Computed values

## Cs2AgSbCl6 double perovskite in Fm-3m, at 4 GPa
DFT (PBEsol) results
average electron effective mass: 0.35 m_0

## wurtzite AlN in P6₃mc, -2.25% biaxial strain in the (0001) plane
DFT-LDA results
average electron effective mass: 0.33 m_0

## zinc-blende GaP in F4̄3m
DFT (PBE) results
average electron effective mass: 0.31 m_0
experiment: electron mass 0.34 m_e (300 K, optical)

## InScN₂ in R3m
vdW-DF-C09 results
average electron effective mass: 0.20 m_0

## rock-salt BaSe in Fm3̄m, -0.5% uniaxial strain along [110]
DFT (PBEsol) results
remark: doubtful
average electron effective mass: 0.39 m_0

## ScAlN2 in P4/mmm, -1% uniaxial strain along [110]
DFT-LDA results
average electron effective mass: 0.19 m_0

## rhombohedral NbLiO₃ in R3c, at 8 GPa
DFT (PBE) results
average electron effective mass: 1.13 m_0

## LiF in Fm-3m, at 6 GPa
WC results
average electron effective mass: 0.91 m_0

## PtHfSi in F4̄3m, +2.4% biaxial strain in the (001) plane
AM05+SOC results
average electron effective mass: 1.25 m_0

## GaAlSb2 in P-4m2
DFT (r2SCAN) results
average electron effective mass: 0.13 m_0

## AlGa₂P₂N in Cm
vdW-DF results
average electron effective mass: 0.11 m_0

## zinc-blende CuI
DFT (PBE) results
average electron effective mass: 0.15 m_0
experiment: electron mass 0.3 m_e (γ, zincblende)

## fluorite-type SrCl2 in Fm-3m
DFT-LDA results
average electron effective mass: 0.37 m_0

## Zn₃BeS₄ in P4̄3m
rSCAN results
average electron effective mass: 0.25 m_0

## omeiite (OsAs₂)
DFT (PBEsol) results
remark: doubtful
average electron effective mass: 0.30 m_0

## Li₃Na₃Sb₂ in P6̄m2
DFT (PBEsol) results
average electron effective mass: 0.12 m_0

## rock-salt SrS in Fm3̄m, +1.2% uniaxial strain along [111]
DFT-LDA results
average electron effective mass: 0.39 m_0

## GeSi₃ in P3m1, -1.5% uniaxial strain along [0001]
DFT (PBE) results
average electron effective mass: 0.28 m_0

## ScF3 in Pm-3m
MS2 results
remark: doubtful
average electron effective mass: 1.64 m_0

## ilmenite-type MgGeO₃
BLYP results
average electron effective mass: 0.34 m_0

## CaBr₂ in Pnnm, on the lattice of CaCl2
DFT (PBE) results
average electron effective mass: 0.76 m_0

## TiSiO₄ in I4̄m2
RPBE results
remark: doubtful: the cell's symmetry or starting geometry may have kept it from a lower structure
average electron effective mass: 3.70 m_0

## wurtzite CdS
DFT (PBEsol) results
average electron effective mass: 0.12 m_0
experiment: electron mass 0.205 m_e (wurtzite, single crystal, exciton magneto-absorption)

## wurtzite BP in P6₃mc
AM05 results
average electron effective mass: 0.34 m_0
experiment: BP (zincblende, F-43m): electron mass 0.67 m_e (300 K)

## oldhamite (CaS)
SCAN results
average electron effective mass: 0.42 m_0

## BaFCl in P4/nmm, on the lattice of SrFCl
PBE+D3 results
average electron effective mass: 0.48 m_0

## B3 AlP, +0.5% biaxial strain in the (001) plane
DFT (r2SCAN) results
remark: doubtful: the result may have an error that comes from the set-up or the analysis
average electron effective mass: 0.33 m_0

## rock-salt CsCl
DFT (PBEsol) results
average electron effective mass: 0.40 m_0

## Li₃Sb in Fm3̄m, +0.8% biaxial strain in the (001) plane
DFT (PBEsol) results
average electron effective mass: 0.37 m_0

## NiHfGe in F4̄3m
PBE+SOC results
average electron effective mass: 0.61 m_0

## InB₃N₄ in P4̄3m, +1.5% biaxial strain in the (001) plane
DFT (PBE) results
average electron effective mass: 0.96 m_0

## alpha-alane (AlH₃), at 20 GPa
revPBE+D3(BJ) results
average electron effective mass: 0.34 m_0